Compound & Case & Theory & Remark & ¹⁷O NMR quadrupolar coupling parameter C_Q [MHz] \\
\hline
In-Ga-Zn oxide (amorphous, 2:1:1 metal atomic ratio) & O atom (bonded to 3 In and 1 Zn; 2.76 Å from the defect) at interstitial H (charge -1; as H on metal; nearest metals In at 1.8 Å, Ga at 2.6 Å, Zn at 2.7 Å, Zn at 2.7 Å and In at 2.7 Å) & HSE06 on r2SCAN geometries & such values missed their lab check; a learned potential made the glass; usually not the lowest form at this charge; includes a lasting rearrangement of the glass & -2.59 \\